{"compound": "layered hexagonal ZnO doped with 8.33 cat% Be, held flat", "system": "clamped to the wurtzite phase's (0001) plane at 0% biaxial strain, one quasi-random Zn44Be4O48 cell", "method": "DFT-LDA", "remark": "not checked against measurements", "relative energy (wurtzite film = 0) [meV per formula unit]": 263.7}
{"compound": "layered hexagonal phase of AlN with zirconium on 6.25% of the cation sites and a compensating cation-vacancy concentration of 2.08% of those sites, constrained to stay flat", "system": "clamped to the wurtzite phase's (0001) plane at +2% biaxial strain, one quasi-random Al44Zr3N48 cell", "method": "DFT-LDA", "remark": "not checked against measurements", "relative energy (wurtzite film = 0) [meV per formula unit]": 166.4}
{"compound": "Zn-Hf co-doped h-BN-like AlN (16.7% Zn, 16.7% Hf of cation sites), constrained to be planar", "system": "clamped to the wurtzite phase's (0001) plane at +1% biaxial strain, one quasi-random Al32Zn8Hf8N48 cell", "method": "HSE06 on r²SCAN+rVV10 geometries", "remark": "not checked against measurements", "relative energy (wurtzite film = 0) [meV per formula unit]": 261.0}
{"compound": "Ca-Si co-doped h-BN-like GaN (16.7% Ca, 16.7% Si of cation sites), constrained to be planar", "system": "clamped to the wurtzite phase's (0001) plane at 0% biaxial strain, one quasi-random Ga32Ca8Si8N48 cell", "method": "HSE06 on r²SCAN+rVV10 geometries", "remark": "not checked against measurements", "relative energy (wurtzite film = 0) [meV per formula unit]": 507.9}
{"compound": "Mg-Ti co-doped h-BN-like GaN (8.33% Mg, 8.33% Ti of cation sites), constrained to be planar", "system": "clamped to the wurtzite phase's (0001) plane at +2% biaxial strain, one quasi-random Ga40Mg4Ti4N48 cell", "method": "DFT (r2SCAN)", "remark": "not checked against measurements", "relative energy (wurtzite film = 0) [meV per formula unit]": 359.6}
{"compound": "layered hexagonal (held flat) GaN with Mg on 8.33% of the cation sites and Zr on 8.33% of the cation sites", "system": "clamped to the wurtzite phase's (0001) plane at +2% biaxial strain, one quasi-random Ga40Mg4Zr4N48 cell", "method": "DFT (PBEsol)", "remark": "not checked against measurements", "relative energy (wurtzite film = 0) [meV per formula unit]": 321.2}
{"compound": "Ca-Zr co-doped h-BN-like AlN (8.33% Ca, 8.33% Zr of cation sites), constrained to be planar", "system": "clamped to the wurtzite phase's (0001) plane at -2% biaxial strain, one quasi-random Al40Ca4Zr4N48 cell", "method": "DFT (r2SCAN)", "remark": "not checked against measurements", "relative energy (wurtzite film = 0) [meV per formula unit]": 508.0}
{"compound": "Zn-Zr co-doped h-BN-like AlN (16.7% Zn, 16.7% Zr of cation sites), constrained to be planar", "system": "clamped to the wurtzite phase's (0001) plane at +1% biaxial strain, one quasi-random Al32Zn8Zr8N48 cell", "method": "HSE06 on r²SCAN+rVV10 geometries", "remark": "not checked against measurements", "relative energy (wurtzite film = 0) [meV per formula unit]": 252.3}
{"compound": "layered hexagonal (held flat) GaN with Ca on 8.33% of the cation sites and Hf on 8.33% of the cation sites", "system": "clamped to the wurtzite phase's (0001) plane at +2% biaxial strain, one quasi-random Ga40Ca4Hf4N48 cell", "method": "HSE06 on r²SCAN+rVV10 geometries", "remark": "not checked against measurements", "relative energy (wurtzite film = 0) [meV per formula unit]": 357.8}
{"compound": "Ca-Hf co-doped h-BN-like GaN (16.7% Ca, 16.7% Hf of cation sites), constrained to be planar", "system": "clamped to the wurtzite phase's (0001) plane at -2% biaxial strain, one quasi-random Ga32Ca8Hf8N48 cell", "method": "DFT (PBEsol)", "remark": "not checked against measurements", "relative energy (wurtzite film = 0) [meV per formula unit]": 393.3}
{"compound": "Zn-Zr co-doped h-BN-like AlN (8.33% Zn, 8.33% Zr of cation sites), constrained to be planar", "system": "clamped to the wurtzite phase's (0001) plane at +3% biaxial strain, one quasi-random Al40Zn4Zr4N48 cell", "method": "HSE06 on r²SCAN+rVV10 geometries", "remark": "not checked against measurements", "relative energy (wurtzite film = 0) [meV per formula unit]": 170.9}
{"compound": "layered hexagonal (held flat) GaN with Ca on 8.33% of the cation sites and Ti on 8.33% of the cation sites", "system": "clamped to the wurtzite phase's (0001) plane at -2% biaxial strain, one quasi-random Ga40Ca4Ti4N48 cell", "method": "DFT (r2SCAN)", "remark": "not checked against measurements", "relative energy (wurtzite film = 0) [meV per formula unit]": 556.0}
{"compound": "layered hexagonal (held flat) AlN with Zn on 16.7% of the cation sites and Ti on 16.7% of the cation sites", "system": "clamped to the wurtzite phase's (0001) plane at 0% biaxial strain, one quasi-random Al32Zn8Ti8N48 cell", "method": "DFT-LDA", "remark": "not checked against measurements", "relative energy (wurtzite film = 0) [meV per formula unit]": 296.4}
{"compound": "layered hexagonal (held flat) ZnO with Cd on 8.33% of the cation sites", "system": "clamped to the wurtzite phase's (0001) plane at +2% biaxial strain, one quasi-random Zn44Cd4O48 cell", "method": "DFT (PBEsol)", "remark": "not checked against measurements", "relative energy (wurtzite film = 0) [meV per formula unit]": 152.2}